DFT results

| Crystal | Space group | Theory | ΔE$_f$ [eV/atom] |
|---|---|---|---|
| rubidium cobalt manganese sulfide (RbCoMnS$_3$) | C222$_1$, orthorhombic | r2SCAN | -0.94 |